{"compound": "VCd₃", "space_group": "Pm3̄m", "method": "PBEsol", "B_0 [GPa]": 63}
{"compound": "Hf₅Sc₂N₃", "space_group": "R3̄m", "system": "on the lattice of Hf5Tl2N3", "method": "PBEsol", "calculated band gap [eV]": 0.00}
{"compound": "CuCd2AlTe4", "space_group": "I-42m", "method": "AM05", "ΔE_f [eV/atom]": -0.25}
{"compound": "Ru₂VO₆", "space_group": "P4₂/mnm", "method": "PBEsol", "electronic density of states near the Fermi level (within about 0.4 eV) [states/eV per atom]": 0.555}
{"compound": "IrSb", "space_group": "Fm3̄m", "method": "PBEsol", "remark": "without LO-TO splitting", "highest phonon wavenumber at q = 0 (without LO–TO splitting) [1/cm]": 99}
{"compound": "PbCdSTe", "space_group": "R3m", "system": "at 1 GPa", "method": "PET-MAD-S 1.6 (machine-learned potential)", "average volume per atom [Å^3/atom]": 26.8}
{"compound": "CH₈N₄O₄S", "space_group": "P1̄", "method": "PBEsol+D3(BJ)", "calculated band gap [eV]": 5.29}
{"compound": "Sc3Ti5N8", "space_group": "R-3m", "method": "r2SCAN", "ΔE_f [eV/atom]": -2.06}